Q: What does HSE06@PBE give for Ge2SnSiO8 (Pm) (-0.5% biaxial strain in the (001) plane)?
A: The calculated band gap is 3.67 eV.